Relaxed structures from a DFT study of these cases:
- the Cu-C pair (Cu on Rh's site and interstitial C) in Rh (Fm-3m); 108-site supercell
- Cu on Rh's site in Rh (Fm-3m); 108-site supercell
- interstitial C in Rh (Fm-3m); 108-site supercell

They can include metastable forms, forms that only their symmetry keeps from distorting, and reference structures, such as a clean host or a free molecule. Many lattices were held, and may come from another functional. Learned potentials proposed many of the starting structures, and made any amorphous part.

A supercell with Cu in place of Rh (1 Cu and 107 Rh atoms), relaxed in r2SCAN:
108
Lattice="0 -11.4155 0 -11.4155 0 0 0 0 -11.4155" pbc="T T T"
Rh 0 -11.411 -11.411
Rh -9.518 -9.513 -11.411
Rh -1.898 -9.513 -11.411
Rh 0 -7.615 -11.411
Rh -9.518 -11.411 -9.513
Rh -1.898 -11.411 -9.513
Rh -7.619 -9.513 -9.513
Rh -3.797 -9.513 -9.513
Cu 0 -9.513 -9.513
Rh -9.518 -7.615 -9.513
Rh -5.708 -7.611 -9.513
Rh -1.898 -7.615 -9.513
Rh -7.613 -5.71 -9.513
Rh -3.802 -5.71 -9.513
Rh 0 -5.716 -9.513
Rh -9.514 -3.805 -9.513
Rh -5.708 -3.805 -9.513
Rh -1.902 -3.805 -9.513
Rh -7.613 -1.9 -9.513
Rh -3.802 -1.9 -9.513
Rh 0 -1.894 -9.513
Rh -5.708 0.001 -9.513
Rh 0 -11.411 -7.615
Rh -9.518 -9.513 -7.615
Rh -5.708 -9.513 -7.611
Rh -1.898 -9.513 -7.615
Rh -7.612 -7.61 -7.61
Rh -3.804 -7.61 -7.61
Rh 0 -7.615 -7.615
Rh -9.513 -5.709 -7.61
Rh -5.708 -5.706 -7.61
Rh -1.902 -5.709 -7.61
Rh -7.609 -3.805 -7.61
Rh -3.807 -3.805 -7.61
Rh 0 -3.805 -7.611
Rh -9.513 -1.901 -7.61
Rh -5.708 -1.904 -7.61
Rh -1.902 -1.901 -7.61
Rh -7.612 0 -7.61
Rh -3.804 0 -7.61
Rh -7.613 -9.513 -5.71
Rh -3.802 -9.513 -5.71
Rh 0 -9.513 -5.716
Rh -9.513 -7.61 -5.709
Rh -5.708 -7.61 -5.706
Rh -1.902 -7.61 -5.709
Rh -7.611 -5.709 -5.709
Rh -3.804 -5.709 -5.709
Rh 0 -5.71 -5.71
Rh -9.512 -3.805 -5.706
Rh -5.708 -3.805 -5.707
Rh -1.903 -3.805 -5.706
Rh -7.611 -1.901 -5.709
Rh -3.804 -1.901 -5.709
Rh 0 -1.9 -5.71
Rh -9.513 0 -5.709
Rh -5.708 0 -5.706
Rh -1.902 0 -5.709
Rh -9.514 -9.513 -3.805
Rh -5.708 -9.513 -3.805
Rh -1.902 -9.513 -3.805
Rh -7.609 -7.61 -3.805
Rh -3.807 -7.61 -3.805
Rh 0 -7.611 -3.805
Rh -9.512 -5.706 -3.805
Rh -5.708 -5.707 -3.805
Rh -1.903 -5.706 -3.805
Rh -7.609 -3.805 -3.805
Rh -3.806 -3.805 -3.805
Rh 0 -3.805 -3.805
Rh -9.512 -1.904 -3.805
Rh -5.708 -1.903 -3.805
Rh -1.903 -1.904 -3.805
Rh -7.609 0 -3.805
Rh -3.807 0 -3.805
Rh 0 0.001 -3.805
Rh -7.613 -9.513 -1.9
Rh -3.802 -9.513 -1.9
Rh 0 -9.513 -1.894
Rh -9.513 -7.61 -1.901
Rh -5.708 -7.61 -1.904
Rh -1.902 -7.61 -1.901
Rh -7.611 -5.709 -1.901
Rh -3.804 -5.709 -1.901
Rh 0 -5.71 -1.9
Rh -9.512 -3.805 -1.904
Rh -5.708 -3.805 -1.903
Rh -1.903 -3.805 -1.904
Rh -7.611 -1.901 -1.901
Rh -3.804 -1.901 -1.901
Rh 0 -1.9 -1.9
Rh -9.513 0 -1.901
Rh -5.708 0 -1.904
Rh -1.902 0 -1.901
Rh -5.708 -9.513 0.001
Rh -7.612 -7.61 0
Rh -3.804 -7.61 0
Rh -9.513 -5.709 0
Rh -5.708 -5.706 0
Rh -1.902 -5.709 0
Rh -7.609 -3.805 0
Rh -3.807 -3.805 0
Rh 0 -3.805 0.001
Rh -9.513 -1.901 0
Rh -5.708 -1.904 0
Rh -1.902 -1.901 0
Rh -7.612 0 0
Rh -3.804 0 0

A supercell with Cu in place of Rh and interstitial C (1 C, 1 Cu and 107 Rh atoms), relaxed in r2SCAN:
109
Lattice="0 -11.4155 0 -11.4155 0 0 0 0 -11.4155" pbc="T T T"
Cu 0 -9.598 -9.513
Rh -7.611 -9.533 -9.513
Rh -3.805 -9.533 -9.513
Rh -9.426 -7.626 -9.513
Rh -5.708 -7.614 -9.513
Rh -1.989 -7.626 -9.513
C 0 -7.591 -9.513
Rh -7.599 -5.691 -9.513
Rh -3.816 -5.691 -9.513
Rh 0 -5.61 -9.513
Rh -9.499 -3.798 -9.513
Rh -5.708 -3.796 -9.513
Rh -1.916 -3.798 -9.513
Rh -7.608 -1.903 -9.513
Rh -3.808 -1.903 -9.513
Rh 0 -1.896 -9.513
Rh -9.512 -0.006 -9.513
Rh -5.708 -0.001 -9.513
Rh -1.903 -0.006 -9.513
Rh -9.492 -9.545 -7.589
Rh -5.708 -9.518 -7.608
Rh -1.924 -9.545 -7.589
Rh -7.607 -7.61 -7.602
Rh -3.809 -7.61 -7.602
Rh -9.484 -5.681 -7.582
Rh -5.708 -5.706 -7.607
Rh -1.931 -5.681 -7.582
Rh -7.603 -3.799 -7.606
Rh -3.812 -3.799 -7.606
Rh 0 -3.798 -7.597
Rh -9.509 -1.899 -7.606
Rh -5.708 -1.903 -7.608
Rh -1.907 -1.899 -7.606
Rh -7.606 -0.006 -7.608
Rh -3.809 -0.006 -7.608
Rh 0 -0.006 -7.61
Rh 0 -7.626 -7.524
Rh -7.604 -9.515 -5.701
Rh -3.812 -9.515 -5.701
Rh 0 -9.533 -5.708
Rh -9.505 -7.61 -5.704
Rh -5.708 -7.611 -5.708
Rh -1.911 -7.61 -5.704
Rh -7.604 -5.708 -5.701
Rh -3.812 -5.708 -5.701
Rh 0 -5.691 -5.696
Rh -9.509 -3.799 -5.7
Rh -5.708 -3.803 -5.705
Rh -1.906 -3.799 -5.7
Rh -7.609 -1.902 -5.706
Rh -3.807 -1.902 -5.706
Rh 0 -1.903 -5.705
Rh -9.511 -0.006 -5.704
Rh -5.708 -0.004 -5.704
Rh -1.905 -0.006 -5.704
Rh -9.51 -9.518 -3.805
Rh -5.708 -9.51 -3.805
Rh -1.905 -9.518 -3.805
Rh -7.611 -7.611 -3.805
Rh -3.805 -7.611 -3.805
Rh 0 -7.614 -3.805
Rh -9.51 -5.706 -3.805
Rh -5.708 -5.709 -3.805
Rh -1.906 -5.706 -3.805
Rh -7.607 -3.803 -3.805
Rh -3.808 -3.803 -3.805
Rh 0 -3.796 -3.805
Rh -9.511 -1.903 -3.805
Rh -5.708 -1.904 -3.805
Rh -1.905 -1.903 -3.805
Rh -7.606 -0.004 -3.805
Rh -3.809 -0.004 -3.805
Rh 0 -0.001 -3.805
Rh -7.604 -9.515 -1.909
Rh -3.812 -9.515 -1.909
Rh 0 -9.533 -1.902
Rh -9.505 -7.61 -1.906
Rh -5.708 -7.611 -1.902
Rh -1.911 -7.61 -1.906
Rh -7.604 -5.708 -1.909
Rh -3.812 -5.708 -1.909
Rh 0 -5.691 -1.914
Rh -9.509 -3.799 -1.91
Rh -5.708 -3.803 -1.906
Rh -1.906 -3.799 -1.91
Rh -7.609 -1.902 -1.904
Rh -3.807 -1.902 -1.904
Rh 0 -1.903 -1.905
Rh -9.511 -0.006 -1.907
Rh -5.708 -0.004 -1.907
Rh -1.905 -0.006 -1.907
Rh 0 -7.626 -0.086
Rh -9.492 -9.545 -0.021
Rh -5.708 -9.518 -0.003
Rh -1.924 -9.545 -0.021
Rh -7.607 -7.61 -0.008
Rh -3.809 -7.61 -0.008
Rh -9.484 -5.681 -0.029
Rh -5.708 -5.706 -0.003
Rh -1.931 -5.681 -0.029
Rh -7.603 -3.799 -0.004
Rh -3.812 -3.799 -0.004
Rh 0 -3.798 -0.014
Rh -9.509 -1.899 -0.004
Rh -5.708 -1.903 -0.002
Rh -1.907 -1.899 -0.004
Rh -7.606 -0.006 -0.002
Rh -3.809 -0.006 -0.002
Rh 0 -0.006 -0.001

A supercell with Cu in place of Rh and interstitial C (1 C, 1 Cu and 107 Rh atoms), relaxed in r2SCAN:
109
Lattice="0 -11.4155 0 -11.4155 0 0 0 0 -11.4155" pbc="T T T"
Rh -9.515 -9.512 -11.413
Rh 0.001 -7.612 -11.413
Rh -1.89 -11.403 -9.614
Rh -9.505 -11.414 -9.529
Rh -5.716 -11.414 -9.526
Cu -11.393 -9.491 -9.535
Rh -7.619 -9.509 -9.517
Rh -3.825 -9.483 -9.543
Rh -9.515 -7.612 -9.514
Rh -5.715 -7.604 -9.515
Rh -1.901 -7.602 -9.529
Rh -11.411 -5.716 -9.517
Rh -7.612 -5.709 -9.512
Rh -3.808 -5.708 -9.518
Rh -9.507 -3.812 -9.515
Rh -5.718 -3.815 -9.515
Rh -1.901 -3.813 -9.526
Rh -11.386 -1.923 -9.543
Rh -7.61 -1.905 -9.518
Rh -3.834 -1.931 -9.543
Rh -11.314 -11.403 -7.623
Rh -3.901 -11.414 -7.612
C -1.895 -11.408 -7.618
Rh -9.505 -9.497 -7.612
Rh -5.716 -9.5 -7.612
Rh -1.89 -9.412 -7.623
Rh -11.4 -7.602 -7.612
Rh -7.611 -7.609 -7.61
Rh -3.816 -7.604 -7.609
Rh -9.511 -5.709 -7.61
Rh -5.708 -5.707 -7.609
Rh -1.904 -5.709 -7.609
Rh -11.402 -3.813 -7.612
Rh -7.609 -3.805 -7.609
Rh -3.818 -3.811 -7.611
Rh -1.901 -1.998 -7.612
Rh -9.507 -1.914 -7.609
Rh -5.714 -1.916 -7.611
Rh -7.612 -0.001 -7.609
Rh -11.386 -9.483 -5.688
Rh -7.61 -9.508 -5.705
Rh -3.834 -9.483 -5.679
Rh -9.505 -7.602 -5.705
Rh -5.714 -7.602 -5.703
Rh -1.904 -7.604 -5.696
Rh -11.411 -5.708 -5.705
Rh -7.61 -5.708 -5.71
Rh -3.808 -5.707 -5.705
Rh -9.505 -3.812 -5.703
Rh -5.714 -3.811 -5.705
Rh -1.902 -3.811 -5.695
Rh -11.386 -1.931 -5.679
Rh -7.61 -1.905 -5.705
Rh -3.832 -1.929 -5.681
Rh -9.507 -0.001 -5.696
Rh -5.714 0.001 -5.695
Rh -1.901 -11.414 -5.612
Rh -11.402 -11.414 -3.797
Rh -9.507 -9.511 -3.798
Rh -5.718 -9.511 -3.795
Rh -1.901 -9.5 -3.797
Rh -11.413 -7.604 -3.798
Rh -7.609 -7.606 -3.802
Rh -3.81 -7.602 -3.799
Rh -9.508 -5.707 -3.802
Rh -5.71 -5.706 -3.802
Rh -1.904 -5.707 -3.805
Rh -11.414 -3.815 -3.795
Rh -7.608 -3.808 -3.802
Rh -3.808 -3.811 -3.799
Rh -9.505 -1.907 -3.799
Rh -5.714 -1.905 -3.799
Rh -1.902 -1.916 -3.799
Rh -7.609 -0.001 -3.805
Rh -3.818 0.001 -3.799
Rh -11.411 -9.509 -1.894
Rh -7.612 -9.514 -1.901
Rh -3.808 -9.508 -1.903
Rh -9.512 -7.609 -1.899
Rh -5.711 -7.606 -1.903
Rh -1.903 -7.609 -1.902
Rh -7.613 -5.71 -1.9
Rh -3.803 -5.708 -1.902
Rh -0.001 -5.709 -1.901
Rh -9.508 -3.809 -1.903
Rh -5.71 -3.808 -1.905
Rh -1.904 -3.805 -1.903
Rh -11.411 -1.905 -1.903
Rh -7.61 -1.901 -1.902
Rh -3.808 -1.905 -1.903
Rh -9.511 0 -1.902
Rh -5.708 -0.001 -1.903
Rh -1.904 -0.001 -1.901
Rh -11.4 -11.414 -0.008
Rh -5.715 -9.511 -0.006
Rh -1.901 -9.497 -0.008
Rh -7.614 -7.609 -0.001
Rh -3.808 -7.602 -0.008
Rh -9.512 -5.712 -0.001
Rh -5.711 -5.707 -0.005
Rh -1.903 -5.709 -0.002
Rh -11.413 -3.812 -0.006
Rh -7.609 -3.809 -0.005
Rh -3.81 -3.812 -0.008
Rh -9.505 -1.905 -0.008
Rh -5.714 -1.907 -0.008
Rh -1.904 -1.914 -0.006
Rh -7.611 0 -0.002
Rh -3.816 -0.001 -0.006

A supercell with Cu in place of Rh and interstitial C (1 C, 1 Cu and 107 Rh atoms), relaxed in r2SCAN:
109
Lattice="0 -11.4155 0 -11.4155 0 0 0 0 -11.4155" pbc="T T T"
Rh -9.487 -9.543 -11.38
Rh -5.708 -9.517 -11.41
Rh -1.928 -9.543 -11.38
Rh -7.605 -7.609 -11.402
Rh -3.811 -7.609 -11.402
Rh -9.487 -5.682 -11.389
Rh -5.708 -5.702 -11.412
Rh -1.928 -5.682 -11.389
Rh -7.603 -3.799 -11.413
Rh -3.813 -3.799 -11.413
Rh 0 -3.797 -11.401
Rh -9.509 -1.901 -11.412
Rh -1.907 -1.901 -11.412
Rh -7.604 -0.008 -11.413
Rh -3.812 -0.008 -11.413
Rh 0 0 -11.395
Rh 0 -7.638 -11.298
Rh -7.611 -9.517 -9.505
Rh -3.805 -9.517 -9.505
Cu 0 -9.53 -9.491
Rh -9.501 -7.616 -9.505
Rh -5.708 -7.611 -9.511
Rh -1.915 -7.616 -9.505
Rh -7.604 -5.706 -9.505
Rh -3.811 -5.706 -9.505
Rh 0 -5.705 -9.507
Rh -9.511 -3.799 -9.507
Rh -5.708 -3.802 -9.511
Rh -1.904 -3.799 -9.507
Rh -7.609 -1.902 -9.51
Rh -3.807 -1.902 -9.51
Rh 0 -1.894 -9.512
Rh -9.514 -0.004 -9.507
Rh -5.708 -0.003 -9.51
Rh -1.902 -0.004 -9.507
Rh 0 -11.411 -7.617
Rh -9.513 -9.516 -7.617
Rh -5.708 -9.512 -7.611
Rh -1.902 -9.516 -7.617
Rh -7.61 -7.61 -7.609
Rh -3.806 -7.61 -7.609
Rh 0 -7.615 -7.617
Rh -9.509 -5.705 -7.61
Rh -5.708 -5.707 -7.609
Rh -1.907 -5.705 -7.61
Rh -7.606 -3.802 -7.61
Rh -3.809 -3.802 -7.61
Rh 0 -3.805 -7.613
Rh -9.514 -1.901 -7.611
Rh -5.708 -1.904 -7.61
Rh -1.901 -1.901 -7.611
Rh -7.608 -0.003 -7.61
Rh -3.807 -0.003 -7.61
Rh -7.606 -9.515 -5.716
Rh -3.809 -9.515 -5.716
Rh 0 -9.525 -5.724
Rh -9.502 -7.61 -5.717
Rh -5.708 -7.61 -5.708
Rh -1.914 -7.61 -5.717
Rh -7.604 -5.706 -5.716
Rh -3.811 -5.706 -5.716
Rh 0 -5.698 -5.717
Rh -9.509 -3.798 -5.714
Rh -5.708 -3.802 -5.709
Rh -1.906 -3.798 -5.714
Rh -7.608 -1.901 -5.712
Rh -3.807 -1.901 -5.712
Rh 0 -1.9 -5.712
Rh -9.51 -0.006 -5.717
Rh -5.708 -0.003 -5.709
Rh -1.905 -0.006 -5.717
Rh 0 -7.612 -3.898
Rh -9.486 -9.541 -3.833
Rh -5.708 -9.517 -3.809
Rh -1.93 -9.541 -3.833
Rh -7.601 -7.61 -3.818
Rh -3.814 -7.61 -3.818
Rh -9.485 -5.679 -3.833
Rh -5.708 -5.703 -3.809
Rh -1.93 -5.679 -3.833
Rh -7.604 -3.798 -3.808
Rh -3.812 -3.798 -3.808
Rh 0 -3.792 -3.824
Rh -9.508 -1.902 -3.81
Rh -5.708 -1.903 -3.805
Rh -1.907 -1.902 -3.81
Rh -7.602 -0.007 -3.808
Rh -3.813 -0.007 -3.808
Rh 0 -0.006 -3.818
Rh 0 -9.614 -1.895
Rh -7.603 -9.526 -1.901
Rh -3.812 -9.526 -1.901
Rh -9.416 -7.61 -1.9
Rh -5.708 -7.61 -1.904
Rh -2 -7.61 -1.9
C 0 -7.606 -1.883
Rh -7.603 -5.696 -1.902
Rh -3.812 -5.696 -1.902
Rh 0 -5.603 -1.904
Rh -9.499 -3.797 -1.905
Rh -5.708 -3.804 -1.904
Rh -1.916 -3.797 -1.905
Rh -7.61 -1.902 -1.902
Rh -3.806 -1.902 -1.902
Rh 0 -1.9 -1.901
Rh -9.5 -0.007 -1.9
Rh -5.708 -0.002 -1.904
Rh -1.915 -0.007 -1.9
Rh -5.708 -1.905 -0.002
